{"compound": "TbPtGe", "space_group": "Pnma, No. 62", "method": "r2SCAN meta-GGA", "mean Bader charge (Tb) [e]": 1.67, "mean Bader charge (Pt) [e]": -1.46, "mean Bader charge (Ge) [e]": -0.21}
{"compound": "Tl2ThSnS4", "space_group": "P2/m, No. 10", "method": "r²SCAN+rVV10", "mean Bader charge (Tl) [e]": 0.60, "mean Bader charge (Th) [e]": 2.32, "mean Bader charge (Sn) [e]": 1.09, "mean Bader charge (S) [e]": -1.15}